substitutional Ru replacing one Ti atom at a depth of 0.2 Å beneath the TiN(100) surface / rev-vdW-DF2 / vertical position of Ru above the clean surface's outermost atoms: -0.13 Å / off-site displacement of Ru: 0.04 Å / nearest Ru–N separation: 2.13 Å / nearest Ru–Ti separation: 2.89 Å / partial charge on Ru from Bader analysis: 0.69 e / maximum displacement of the host atoms: 0.13 Å
single Ru-for-Ti substitution 0.8 Å under the mixed Si–Ti termination of TiSi(210), axes b < c < a / rev-vdW-DF2 / vertical position of Ru above the clean surface's outermost atoms: -1.02 Å / off-site displacement of Ru: 0.19 Å / nearest Ru–Si separation: 2.35 Å / partial charge on Ru from Bader analysis: -0.70 e / maximum displacement of the host atoms: 0.13 Å